Formula  Space group  Case  Functional  Calculated band-gap energy [eV]  experiment
tetragonal B$_{2}$CTe  No. 122  -  GW (G₀W₀@HSE06)  1.10  -
cubic Y$_{2}$ZnIn  No. 225  -  HSE06  0.00  -
rhombohedral ordered Sn$_{0.6}$Si$_{0.3}$Ge$_{0.1}$  No. 160  pressure: 6 GPa  PBE0  0.97  -
CsRbMg2As2  P4mm  on the lattice of CsRbMg2P2  PBEsol  1.32  -
monoclinic Ni$_{2}$VPO$_{7}$  No. 8  -  HSE06  3.75  -
monoclinic ordered Rb$_{0.5}$Cs$_{0.5}$AgTe  No. 12  -  rSCAN  0.86  -
orthorhombic ordered Rb$_{0.6}$Na$_{0.4}$I  No. 71  -  r²SCAN  4.04  -
tetragonal zircon BiVO4  I41/amd  -  LDA  2.47  -
MgCd2ZnTe4  I-4  -  HISS+SOC  2.11  -
Ta2Si  I4/mcm  +2.4% biaxial strain in the (110) plane, other dimensions held  OFR2  0.00  unstrained Ta2Si (I4/mcm): band gap 0 eV (metallic, no gap)
rhombohedral ordered Si$_{0.5}$Ge$_{0.5}$  No. 146  pressure: 5 GPa  GFN1-xTB (tight binding)  0.00  Si0.5Ge0.5 (alloy, amorphous): optical gap 1.43 eV (film, hydrogenated a-Si,Ge:H, about 50 at.% Ge, magnetron sputtered, Tauc plot)
tetragonal ordered SrW$_{0.5}$Mo$_{0.5}$O$_{4}$  No. 82  -  r²SCAN  4.36  -